Computed values

Task: estimate the RPBE on rescaled r²SCAN geometries result for Cl trapped at a vacancy of B in ZrB2 [P6/mmm] (Cl next to 3 B and 6 Zr, including the vacancy's formation, Cl taken from Cl2 gas, removed B referred to the pure element) (remark: not checked against measurements).
Answer: solution energy without ZPE correction 7.99 eV and solution energy including r2SCAN zero-point energy 8.02 eV

Q: What does r²SCAN+rVV10 on rescaled r²SCAN geometries give for the bound Cl–vacancy pair, with the vacancy on the Mo site, in MoP [P-6m2, hexagonal] (Cl coordinated by 2 Mo and 6 P, vacancy formation energy included, Cl referenced to Cl2 gas and removed Mo to elemental Mo) (remark: not checked against measurements)?
A: The solution energy without ZPE correction is 5.02 eV and the solution energy including r2SCAN zero-point energy is 5.06 eV.

Q: What does RPBE on r²SCAN geometries give for a Cr_{Ta} center in Ta5N6 [P63/mcm, hexagonal] (lowest-energy inequivalent site) (remark: not checked against measurements)?
A: The heat of solution of chromium (references: bulk Cr and bulk Ta) is 0.61 eV.

Q: What does PBEsol on r²SCAN geometries give for a Ga_{Si} center in Ni3Si [Pm-3m, cubic] (chemical potentials bounded by the elemental phases or spontaneous vacancy formation, competing compounds not considered) (remark: not checked against measurements)?
A: The heat of solution of bulk gallium at the Ni-rich limit is -1.35 eV and the heat of solution of bulk gallium at the Si-rich limit is 0.77 eV.

Task: estimate the HSE06 on r²SCAN geometries result for an extra Au atom in amorphous HfSiO4 (charge +1, Fermi level at mid-gap, mean over cells' lowest sites) (remark: not checked against measurements; a learned potential made the glass).
Answer: incorporation energy relative to an isolated Au atom -1.35 eV

Q: What does PBE0-D3(BJ) on r²SCAN+rVV10 geometries give for one triplet O2 molecule in vitreous Al3O3N (most favorable site in one cell, center to nearest glass atom 2.43 Å before insertion, shortest contact after insertion 2.54 Å for O–O) (remark: not checked against measurements; a learned potential made the glass; bonds of the glass change; the search can miss sites where the gas takes an electron or reacts)?
A: The energy of solution from the gas phase (negative if energetically favourable) is 0.89 eV.

Task: estimate the PBEsol on r²SCAN geometries result for interstitial Ru in Mo3Si [Pm-3n] (remark: not checked against measurements).
Answer: heat of solution of Ru from bulk ruthenium 6.01 eV

Q: What does r²SCAN+rVV10 on r²SCAN geometries give for an Ti-atom interstitial in amorphous SiCN:H film material with hydrogen concentration of 21 at.% (charge +3, Fermi level at the gap centre, ⟨lowest-energy site⟩ averaged over the simulation cells) (remark: not checked against measurements; the glass is a bond-switching model; the guest binds to a flaw of the glass in some cells; the glass settled further in some cells)?
A: The incorporation energy with respect to bulk Ti is 1.33 eV and the incorporation energy relative to an isolated Ti atom is -3.54 eV.

Q: What does r²SCAN+rVV10 on r²SCAN geometries give for Be interstitial in hydrogenated amorphous silicon nitride (a-SiN:H, 20 at.% H) (charge +2, Fermi level at the gap centre, ⟨lowest-energy site⟩ averaged over the simulation cells) (remark: not checked against measurements; the glass is a bond-switching model)?
A: The incorporation energy with respect to bulk Be is 0.67 eV and the incorporation energy relative to an isolated Be atom is -3.21 eV.

Q: What does r²SCAN+rVV10 on r²SCAN geometries give for an Ga-atom interstitial in amorphous SiCN:H film material with hydrogen concentration of 21 at.% (charge +1, Fermi level at the gap centre, ⟨lowest-energy site⟩ averaged over the simulation cells) (remark: not checked against measurements; the glass is a bond-switching model; the guest binds to a flaw of the glass in some cells; the glass settled further in some cells)?
A: The incorporation energy with respect to bulk Ga is 0.00 eV.

Q: What does PBEsol on r²SCAN geometries give for a Ga_{C} center in TaC [Fm-3m, cubic] (chemical potentials bounded by the elemental phases or spontaneous vacancy formation, competing compounds not considered) (remark: not checked against measurements)?
A: The heat of solution of bulk gallium at the Ta-rich limit is 3.91 eV and the heat of solution of bulk gallium at the C-rich limit is 4.34 eV.

Task: estimate the DD-PBE0 on r²SCAN geometries result for a single Co interstitial in silicon-rich amorphous SiN:H with 13% H content (charge +1, Fermi level at the gap centre, ⟨lowest-energy site⟩ averaged over the simulation cells) (remark: not checked against measurements; the glass is a bond-switching model; the glass settled further in some cells; this method may prefer other sites).
Answer: incorporation energy relative to an isolated Co atom -2.12 eV

Q: What does PBEsol on r²SCAN geometries give for an added Zr atom in a-Hf41Si11N48 (seeded in the largest open-volume sites and relaxed, site-averaged) (remark: not checked against measurements; a learned potential made the glass)?
A: The incorporation energy with respect to bulk Zr is -0.54 eV.

Q: What does RPBE on r²SCAN geometries give for a Hf_{Ir} center in IrSi [Pnma, orthorhombic] (remark: not checked against measurements)?
A: The heat of solution of hafnium (references: bulk Hf and bulk Ir) is 0.33 eV.

Q: What does optB86b-vdW on r²SCAN geometries give for Ti on Si's site in RhSi [Pnma] (remark: not checked against measurements)?
A: The heat of solution of titanium (references: bulk Ti and bulk Si) is 0.95 eV.

Q: What does HSE06 on r²SCAN geometries give for an isolated Ge atom dissolved in a-SiO2 (OH:Si = 1:6) (charge +1, Fermi level at the gap centre, ⟨lowest-energy site⟩ averaged over the simulation cells) (remark: not checked against measurements; the glass is a bond-switching model)?
A: The incorporation energy relative to an isolated Ge atom is -1.44 eV.

Task: estimate the DFT (r2SCAN) result for the bound C–vacancy pair, with the vacancy on the Hf site, in HfN [Fm-3m, cubic] (C-N coordination number 1, off-lattice host N, incl. vacancy formation, μ_C from diamond, μ_Hf from the pure element) (remark: not checked against measurements).
Answer: solution energy without ZPE correction 4.61 eV

Q: What does DFT (r2SCAN) give for an added In atom in a-Y2O3 (charge +2, Fermi level at the gap centre, ⟨lowest-energy site⟩ averaged over the simulation cells) (remark: not checked against measurements; a learned potential made the glass; the glass settled further in some cells)?
A: The incorporation energy with respect to bulk In is 1.14 eV and the incorporation energy relative to an isolated In atom is -1.25 eV.

Q: What does PBEsol on rescaled r²SCAN geometries give for the bound I–vacancy pair, with the vacancy on the N site, in TaN [P-62m, hexagonal] (I coordinated by 5 Ta and 6 N, vacancy formation energy included, I referenced to I2 gas and removed N to elemental N) (remark: not checked against measurements; the small cell strains the trapped impurity, raising its energy)?
A: The solution energy without ZPE correction is 12.28 eV and the solution energy including r2SCAN zero-point energy is 12.32 eV.

Q: What does DD-PBE0 on r²SCAN geometries give for an extra Be atom in organosilicate glass (SiCOH) with CH2 as a quarter of its bridges (charge +2, Fermi level at mid-gap, mean over cells' lowest sites) (remark: not checked against measurements; the glass is a bond-switching model)?
A: The incorporation energy relative to an isolated Be atom is -2.29 eV.

Task: estimate the DD-PBE0 on r²SCAN geometries result for an extra Mn atom in fluorosilicate glass (SiOF) with 7% F (charge +2, Fermi level at the gap centre, ⟨lowest-energy site⟩ averaged over the simulation cells) (remark: not checked against measurements; the glass is a bond-switching model).
Answer: incorporation energy relative to an isolated Mn atom -2.21 eV

Q: What does PBEsol on r²SCAN geometries give for an added Ir atom in a-CaMgSi2O6 (charge -1, Fermi level at the gap centre, ⟨lowest-energy site⟩ averaged over the simulation cells) (remark: not checked against measurements; a learned potential made the glass)?
A: The incorporation energy with respect to bulk Ir is 4.38 eV and the incorporation energy relative to an isolated Ir atom is -3.99 eV.

Q: What does RPBE on rescaled r²SCAN geometries give for a He_{i} center in Ti [P63/mmc, hexagonal] (lowest-energy site, relative to He gas) (remark: not checked against measurements)?
A: The solution energy without ZPE correction is 2.99 eV and the solution energy including r2SCAN zero-point energy is 3.09 eV.

Q: What does DFT (r2SCAN) give for a Rh_{Al} center in AlTi2C [P63/mmc, hexagonal] (remark: not checked against measurements)?
A: The heat of solution of rhodium (references: bulk Rh and bulk Al) is 0.61 eV.

Q: What does optB86b-vdW on r²SCAN geometries give for a La_{Nb} center in Nb [Im-3m, cubic] (remark: not checked against measurements)?
A: The heat of solution of La from bulk lanthanum is 1.70 eV.

Q: What does DFT (r2SCAN) give for interstitial Be in NbN [P-6m2] (remark: not checked against measurements)?
A: The heat of solution of Be from bulk beryllium is 2.15 eV.

Q: What does optB86b-vdW on r²SCAN geometries give for a Cd_{Al} center in Al2Cu [I4/mcm, tetragonal] (chemical potentials bounded by the elemental phases or spontaneous vacancy formation, competing compounds not considered) (remark: not checked against measurements)?
A: The heat of solution of bulk cadmium at the Cu-rich limit is 0.46 eV and the heat of solution of bulk cadmium at the Al-rich limit is 0.70 eV.

Q: What does HSE06 on r²SCAN geometries give for Ir_i in a-SiBCN:H (8% H) (charge -1, Fermi level at the gap centre, ⟨lowest-energy site⟩ averaged over the simulation cells) (remark: not checked against measurements; the glass is a bond-switching model; the guest binds to a flaw of the glass in some cells; the glass settled further in some cells)?
A: The incorporation energy relative to an isolated Ir atom is -6.80 eV.

Task: estimate the PBEsol on r²SCAN geometries result for an added Bi atom in a-Ru80P20 (seeded in the largest open-volume sites and relaxed, site-averaged) (remark: not checked against measurements; a learned potential made the glass).
Answer: incorporation energy with respect to bulk Bi 2.11 eV

Q: What does RPBE on rescaled r²SCAN geometries give for a S_{i} center in Ta2N [P-31m, trigonal] (ground-state site, S source gas: S2) (remark: not checked against measurements; the lowest interstitial has a host atom off its site, which may take a high barrier to reach; in the undisturbed crystal it would dissolve less, bind to vacancies more strongly and perhaps move faster)?
A: The solution energy without ZPE correction is 2.45 eV and the solution energy including r2SCAN zero-point energy is 2.51 eV.

Q: What does rev-vdW-DF2 on r²SCAN+rVV10 geometries give for one triplet O2 molecule in vitreous As2Se3 (most stable site in a single supercell, center 2.79 Å from the nearest unperturbed host atom, shortest guest–host distance d(O–As) = 2.81 Å) (remark: not checked against measurements; a learned potential made the glass; the search can miss sites where the gas takes an electron or reacts)?
A: The energy of solution from the gas phase (negative if energetically favourable) is -0.17 eV.

Q: What does r²SCAN+rVV10 on r²SCAN geometries give for an extra La atom in amorphous La2Si2O7 (charge +2, Fermi level at mid-gap, mean over cells' lowest sites) (remark: not checked against measurements; a learned potential made the glass; charge or spin leaves the guest in some cells)?
A: The incorporation energy with respect to bulk La is -3.54 eV and the incorporation energy relative to an isolated La atom is -7.76 eV.